Calculated properties

zinc blende gallium(III) phosphide [No. 216], V_Ga, charge 0, spin 3/2, about Td symmetry, nucleus: P with 3 Ga at 2.36 Å, with the most spin, mean of 4 alike by r²SCAN on HSE06 geometries (remark: the isotropic part lacks core polarization) -> isotropic ³¹P hyperfine coupling constant 174 MHz, anisotropic part of the ³¹P hyperfine tensor, (A∥ − a_iso)/2 54.0 MHz
alpha-quartz silicon dioxide [No. 154], (As_Si–P_Si) defect complex, charge +1, spin 1/2, about C1 symmetry, nucleus: P with 4 O at 1.52 to 1.54 Å, part of the defect, 3.14 Å from the atom with the most spin by HSE (remark: this charge is never the stable one; the isotropic part lacks core polarization) -> isotropic ³¹P hyperfine coupling constant -4.61 MHz, anisotropic part of the ³¹P hyperfine tensor, (A∥ − a_iso)/2 5.36 MHz